Ga-Zn-O in the amorphous phase (Ga:Zn at. ratio 2:1), Ga atom (neighbours O at 1.81, 1.82 and 1.84 Å; nearest metal Ga at 2.75 Å; 2.63 Å from the defect) at an O vacancy (charge +1; the missing O was bonded to 3 Ga; nearest metals Ga at 1.5 Å, Ga at 2.2 Å, Ga at 2.6 Å, Zn at 3.3 Å and Ga at 3.3 Å) by LAK on r2SCAN geometries (remark: a learned potential made the glass; this form is never the stable one in HSE06) → l = 0 component of the spin population in the atom's PAW augmentation sphere 0.044 electrons, p-projected spin density integrated over the atomic PAW sphere 0.081 electrons, d-orbital spin population in the atom's PAW sphere 0.017 electrons
Ga-Zn-O in the amorphous phase (Ga:Zn at. ratio 5:1), Zn atom (neighbours O at 1.94, 1.95, 1.98 and 2.01 Å; nearest metal Ga at 3.15 Å; 2.33 Å from the defect) at interstitial H (charge 0; as H on metal; nearest metals Zn at 1.8 Å, Zn at 2.3 Å, Ga at 2.5 Å, Ga at 2.9 Å and Ga at 3.1 Å) by r²SCAN (remark: a learned potential made the glass; this form is never the stable one in HSE06) → l = 0 component of the spin population in the atom's PAW augmentation sphere -0.003 electrons, p-projected spin density integrated over the atomic PAW sphere -0.002 electrons, d-orbital spin population in the atom's PAW sphere 0.008 electrons
amorphous InGaZnO4 quenched at 270 K/ps, O atom (neighbours Ga at 1.92 Å (which has 4 O), In at 2.20 Å (4 O), In at 2.24 Å (5 O), In at 2.35 Å (6 O); 2.7 Å from the defect) at an O vacancy (charge +1; the missing O was bonded to 2 In and 2 Zn; nearest metals Zn at 1.9 Å, In at 2.2 Å, In at 2.3 Å, Zn at 2.5 Å and Zn at 3.2 Å) by HSE06 on r2SCAN geometries (remark: a learned potential made the glass; this form is never the stable one in HSE06) → l = 0 component of the spin population in the atom's PAW augmentation sphere 0.011 electrons, p-projected spin density integrated over the atomic PAW sphere 0.034 electrons
amorphous mixed oxide of indium, gallium and zinc in the atomic proportions 10:1:1, O atom (neighbours In at 2.15 Å (which has 5 O), In at 2.16 Å (6 O), In at 2.19 Å (4 O), In at 2.34 Å (6 O); 3.18 Å from the defect) at an O vacancy (charge +1; the missing O was bonded to 4 In; nearest metals In at 2.2 Å, In at 2.2 Å, In at 2.3 Å, In at 2.3 Å and In at 3.4 Å) by LAK on r2SCAN geometries (remark: a learned potential made the glass; it may ionize in a larger cell; this form is never the stable one in HSE06) → l = 0 component of the spin population in the atom's PAW augmentation sphere 0.005 electrons, p-projected spin density integrated over the atomic PAW sphere 0.042 electrons
amorphous mixed oxide of indium, gallium and zinc in the atomic proportions 1:4:1, Ga atom (neighbours O at 1.91, 1.91, 1.94, 1.98 and 2.00 Å; nearest metal Ga at 2.91 Å; 4.72 Å from the defect) at an O vacancy (charge +1; the missing O was bonded to 3 Ga; nearest metals Ga at 1.8 Å, Ga at 2.0 Å, Ga at 2.2 Å, Ga at 3.1 Å and Zn at 3.1 Å) by LAK on r2SCAN geometries (remark: a learned potential made the glass; it may ionize in a larger cell; this form is never the stable one in HSE06) → l = 0 component of the spin population in the atom's PAW augmentation sphere 0.008 electrons, p-projected spin density integrated over the atomic PAW sphere 0.005 electrons, d-orbital spin population in the atom's PAW sphere 0.001 electrons
amorphous In-Ga oxide (In:Ga = 2:1), O atom (neighbours Ga at 1.81 Å (which has 3 O), Ga at 2.08 Å (5 O), In at 2.28 Å (6 O), In at 2.62 Å (6 O); 2.88 Å from the defect) at an O vacancy (charge +1; the missing O was bonded to 2 In and 1 Ga; nearest metals Ga at 1.8 Å, In at 2.2 Å, In at 2.6 Å, In at 3.2 Å and In at 3.4 Å) by HSE06 on r2SCAN geometries (remark: a learned potential made the glass; it may ionize in a larger cell; this form is never the stable one in HSE06) → l = 0 component of the spin population in the atom's PAW augmentation sphere 0.005 electrons, p-projected spin density integrated over the atomic PAW sphere 0.049 electrons
amorphous mixed oxide of indium, gallium and zinc in the atomic proportions 3:2:1, In atom (neighbours O at 2.07, 2.09, 2.14, 2.14 and 2.23 Å; nearest metal Ga at 3.11 Å; 4.77 Å from the defect) at an O vacancy (charge +1; the missing O was bonded to 1 In, 1 Ga and 2 Zn; nearest metals Ga at 1.9 Å, Zn at 2.2 Å, Zn at 2.2 Å, In at 2.4 Å and In at 3.5 Å) by r²SCAN (remark: a learned potential made the glass; it may ionize in a larger cell; this form is never the stable one in HSE06) → l = 0 component of the spin population in the atom's PAW augmentation sphere 0.003 electrons, p-projected spin density integrated over the atomic PAW sphere 0.003 electrons, d-orbital spin population in the atom's PAW sphere 0.002 electrons
amorphous In-Ga-Zn oxide (In:Ga:Zn = 2:1:3), O atom (neighbours Ga at 1.87 Å (which has 4 O), Zn at 2.13 Å (4 O), In at 2.20 Å (5 O), In at 2.26 Å (4 O); 2.77 Å from the defect) at an O vacancy (charge +1; the missing O was bonded to 2 In and 1 Zn; nearest metals In at 2.1 Å, In at 2.3 Å, Zn at 2.3 Å, In at 3.0 Å and In at 3.2 Å) by HSE06 on r2SCAN geometries (remark: a learned potential made the glass; this form is never the stable one in HSE06) → l = 0 component of the spin population in the atom's PAW augmentation sphere 0.007 electrons, p-projected spin density integrated over the atomic PAW sphere 0.051 electrons
In-Zn-O in the amorphous phase (In:Zn at. ratio 1:3), Zn atom (neighbours O at 1.94, 1.94 and 1.98 Å; nearest metal Zn at 2.93 Å; 1.85 Å from the defect) with the most spin in its sphere at an O vacancy (charge +1; the missing O was bonded to 1 In and 3 Zn; nearest metals Zn at 1.9 Å, Zn at 2.0 Å, Zn at 2.4 Å, In at 2.6 Å and Zn at 3.1 Å) by LAK on r2SCAN geometries (remark: a learned potential made the glass; it may ionize in a larger cell; this form is never the stable one in HSE06) → l = 0 component of the spin population in the atom's PAW augmentation sphere 0.036 electrons, p-projected spin density integrated over the atomic PAW sphere 0.034 electrons, d-orbital spin population in the atom's PAW sphere 0.005 electrons
amorphous In-Ga-Zn oxide (In:Ga:Zn = 1:1:2), In atom (neighbours O at 2.04, 2.10, 2.10, 2.25 and 2.37 Å; nearest metal Ga at 2.97 Å; 2.33 Å from the defect) at an O vacancy (charge +1; the missing O was bonded to 1 In and 2 Ga; nearest metals Ga at 1.8 Å, Ga at 1.8 Å, In at 2.3 Å, Zn at 3.1 Å and Ga at 3.4 Å) by r²SCAN (remark: a learned potential made the glass; this form is never the stable one in HSE06) → l = 0 component of the spin population in the atom's PAW augmentation sphere -0.001 electrons, p-projected spin density integrated over the atomic PAW sphere 0.002 electrons, d-orbital spin population in the atom's PAW sphere 0.006 electrons
amorphous mixed oxide of indium, gallium and zinc in the atomic proportions 1:3:6, O atom (neighbours Ga at 1.82 Å (which has 3 O), Ga at 2.01 Å (5 O), In at 2.28 Å (6 O), Zn at 2.28 Å (4 O); 5.49 Å from the defect) at an O vacancy (charge +1; the missing O was bonded to 1 Ga and 3 Zn; nearest metals Zn at 2.1 Å, Zn at 2.2 Å, Zn at 2.5 Å, Ga at 2.5 Å and Ga at 3.1 Å) by r²SCAN (remark: a learned potential made the glass; this form is never the stable one in HSE06) → l = 0 component of the spin population in the atom's PAW augmentation sphere 0.003 electrons, p-projected spin density integrated over the atomic PAW sphere 0.062 electrons
In-Ga-O in the amorphous phase (In:Ga at. ratio 1:5), O atom (neighbours Ga at 1.88 Å (which has 4 O), Ga at 1.90 Å (4 O), Ga at 2.01 Å (4 O); 2.87 Å from the defect) at an O vacancy (charge +1; the missing O was bonded to 3 Ga; nearest metals Ga at 1.7 Å, Ga at 1.9 Å, Ga at 2.2 Å, Ga at 3.4 Å and Ga at 3.5 Å) by HSE06 on r2SCAN geometries (remark: a learned potential made the glass; this form is never the stable one in HSE06) → l = 0 component of the spin population in the atom's PAW augmentation sphere 0.011 electrons, p-projected spin density integrated over the atomic PAW sphere 0.073 electrons
In-Zn-O in the amorphous phase (In:Zn at. ratio 1:5), Zn atom (neighbours O at 1.87, 1.92 and 2.00 Å; nearest metal In at 2.81 Å; 2.88 Å from the defect) at an O vacancy holding one H (charge 0; as H on metal; the missing O was bonded to 2 In and 1 Zn; nearest metals In at 2.3 Å, Zn at 2.5 Å, Zn at 2.6 Å, In at 2.7 Å and In at 2.8 Å) by r²SCAN (remark: a learned potential made the glass; the structure isn't a minimum in HSE06; this form is never the stable one in HSE06) → l = 0 component of the spin population in the atom's PAW augmentation sphere 0.031 electrons, p-projected spin density integrated over the atomic PAW sphere 0.052 electrons, d-orbital spin population in the atom's PAW sphere 0.017 electrons
amorphous In-Ga-Zn oxide (In:Ga:Zn = 1:2:1), In atom (neighbours O at 2.07, 2.11, 2.21, 2.23 and 2.28 Å; nearest metal Ga at 2.98 Å; 3.61 Å from the defect) at an O vacancy holding one H (charge 0; as H on metal; the missing O was bonded to 1 In and 2 Ga; nearest metals Ga at 1.9 Å, In at 2.6 Å, Ga at 2.7 Å, In at 3.0 Å and In at 3.6 Å) by HSE06 on r2SCAN geometries (remark: a learned potential made the glass; this form is never the stable one in HSE06) → l = 0 component of the spin population in the atom's PAW augmentation sphere 0.001 electrons, p-projected spin density integrated over the atomic PAW sphere 0.000 electrons, d-orbital spin population in the atom's PAW sphere 0.001 electrons
amorphous mixed oxide of indium, gallium and zinc in the atomic proportions 1:1:4, In atom (neighbours O at 2.16, 2.16, 2.20, 2.22, 2.23 and 2.31 Å; nearest metal Zn at 3.05 Å; 5.56 Å from the defect) at an O vacancy (charge +1; the missing O was bonded to 4 Zn; nearest metals Zn at 2.0 Å, Zn at 2.1 Å, Zn at 2.2 Å, Zn at 3.2 Å and Zn at 3.3 Å) by r²SCAN (remark: a learned potential made the glass; this form is never the stable one in HSE06) → l = 0 component of the spin population in the atom's PAW augmentation sphere 0.003 electrons, p-projected spin density integrated over the atomic PAW sphere 0.001 electrons, d-orbital spin population in the atom's PAW sphere 0.001 electrons
Ga-Zn-O in the amorphous phase (Ga:Zn at. ratio 1:5), O atom (neighbours Ga at 1.83 Å (which has 3 O), Ga at 1.91 Å (4 O), Zn at 2.09 Å (5 O); 2.64 Å from the defect) at an O vacancy (charge +1; the missing O was bonded to 1 Ga and 2 Zn; nearest metals Ga at 1.8 Å, Zn at 1.8 Å, Zn at 1.8 Å, Zn at 3.1 Å and Zn at 3.4 Å) by LAK on r2SCAN geometries (remark: a learned potential made the glass; this form is never the stable one in HSE06) → l = 0 component of the spin population in the atom's PAW augmentation sphere 0.007 electrons, p-projected spin density integrated over the atomic PAW sphere 0.066 electrons
amorphous In-Ga oxide (In:Ga = 1:2), O atom (neighbours Ga at 1.82 Å (which has 4 O), Ga at 1.98 Å (5 O), In at 2.11 Å (5 O); 2.43 Å from the defect) at an O vacancy (charge +1; the missing O was bonded to 1 In and 2 Ga; nearest metals Ga at 1.8 Å, Ga at 2.0 Å, In at 2.3 Å, In at 3.3 Å and Ga at 3.5 Å) by LAK on r2SCAN geometries (remark: a learned potential made the glass; it may ionize in a larger cell; this form is never the stable one in HSE06) → l = 0 component of the spin population in the atom's PAW augmentation sphere 0.009 electrons, p-projected spin density integrated over the atomic PAW sphere 0.044 electrons
amorphous mixed oxide of indium, gallium and zinc in the atomic proportions 1:3:2, O atom (neighbours Ga at 1.83 Å (which has 3 O), Zn at 1.95 Å (4 O), In at 2.16 Å (5 O); 3.12 Å from the defect) at an O vacancy (charge +1; the missing O was bonded to 2 Ga and 1 Zn; nearest metals Ga at 1.9 Å, Zn at 2.0 Å, Ga at 2.2 Å, Ga at 3.7 Å and Zn at 3.9 Å) by HSE06 on r2SCAN geometries (remark: a learned potential made the glass; this form is never the stable one in HSE06) → l = 0 component of the spin population in the atom's PAW augmentation sphere 0.004 electrons, p-projected spin density integrated over the atomic PAW sphere 0.057 electrons
amorphous In-Ga-Zn oxide (In:Ga:Zn = 4:1:1), O atom (neighbours In at 2.19 Å (which has 6 O), In at 2.25 Å (6 O), In at 2.32 Å (5 O), In at 2.35 Å (5 O); 2.6 Å from the defect) at an O vacancy (charge +1; the missing O was bonded to 3 In; nearest metals In at 1.8 Å, In at 2.3 Å, In at 2.7 Å, In at 3.8 Å and In at 3.9 Å) by HSE06 on r2SCAN geometries (remark: a learned potential made the glass; it may ionize in a larger cell; this form is never the stable one in HSE06) → l = 0 component of the spin population in the atom's PAW augmentation sphere 0.012 electrons, p-projected spin density integrated over the atomic PAW sphere 0.062 electrons
In-Zn-O in the amorphous phase (In:Zn at. ratio 1:1), Zn atom (neighbours O at 1.94, 1.95, 1.97 and 2.03 Å; nearest metal Zn at 2.82 Å; 4.09 Å from the defect) at interstitial H (charge 0; as H on metal; nearest metals Zn at 1.7 Å, In at 2.1 Å, Zn at 2.4 Å, Zn at 2.9 Å and In at 3.0 Å) by LAK on r2SCAN geometries (remark: a learned potential made the glass; the structure isn't a minimum in HSE06; this form is never the stable one in HSE06) → l = 0 component of the spin population in the atom's PAW augmentation sphere 0.000 electrons, p-projected spin density integrated over the atomic PAW sphere 0.004 electrons, d-orbital spin population in the atom's PAW sphere 0.009 electrons
Ga2O3 (amorphous), Ga atom (neighbours O at 1.87, 1.88, 1.91 and 2.05 Å; nearest metal Ga at 2.75 Å; 1.94 Å from the defect) at an O vacancy holding one H (charge 0; as H on metal; the missing O was bonded to 3 Ga; nearest metals Ga at 1.8 Å, Ga at 1.9 Å, Ga at 2.1 Å, Ga at 3.1 Å and Ga at 3.3 Å) by HSE06 on r2SCAN geometries (remark: a learned potential made the glass; this form is never the stable one in HSE06) → l = 0 component of the spin population in the atom's PAW augmentation sphere 0.046 electrons, p-projected spin density integrated over the atomic PAW sphere 0.047 electrons, d-orbital spin population in the atom's PAW sphere 0.010 electrons
amorphous Ga-Zn oxide (Ga:Zn = 1:2), Zn atom (neighbours O at 1.90, 1.92 and 2.11 Å; nearest metal Zn at 2.74 Å; 1.64 Å from the defect) with the most spin in its sphere at an O vacancy (charge +1; the missing O was bonded to 1 Ga and 3 Zn; nearest metals Zn at 1.6 Å, Zn at 1.9 Å, Zn at 2.2 Å, Ga at 3.2 Å and Zn at 3.2 Å) by HSE06 on r2SCAN geometries (remark: a learned potential made the glass; this form is never the stable one in HSE06) → l = 0 component of the spin population in the atom's PAW augmentation sphere 0.058 electrons, p-projected spin density integrated over the atomic PAW sphere 0.054 electrons, d-orbital spin population in the atom's PAW sphere 0.008 electrons
amorphous In-Ga-Zn oxide (In:Ga:Zn = 2:1:1), In atom (neighbours O at 2.02, 2.11, 2.17, 2.17 and 2.39 Å; nearest metal In at 3.14 Å; 4.36 Å from the defect) at an O vacancy holding one H (charge 0; as H on metal; the missing O was bonded to 3 In and 1 Zn; nearest metals Ga at 1.7 Å, In at 1.8 Å, In at 2.3 Å, Zn at 2.9 Å and In at 3.6 Å) by r²SCAN (remark: a learned potential made the glass; this form is never the stable one in HSE06) → l = 0 component of the spin population in the atom's PAW augmentation sphere 0.004 electrons, p-projected spin density integrated over the atomic PAW sphere 0.001 electrons, d-orbital spin population in the atom's PAW sphere 0.001 electrons
In-Zn-O in the amorphous phase (In:Zn at. ratio 2:1), O atom (neighbours Zn at 1.93 Å (which has 4 O), Zn at 2.01 Å (4 O), In at 2.19 Å (6 O), In at 2.34 Å (6 O); 2.45 Å from the defect) at interstitial H (charge 0; as H on metal; nearest metals Zn at 1.7 Å, Zn at 2.4 Å, In at 2.8 Å, In at 3.1 Å and Zn at 3.2 Å) by HSE06 on r2SCAN geometries (remark: a learned potential made the glass; the structure isn't a minimum in HSE06; this form is never the stable one in HSE06) → l = 0 component of the spin population in the atom's PAW augmentation sphere 0.005 electrons, p-projected spin density integrated over the atomic PAW sphere 0.067 electrons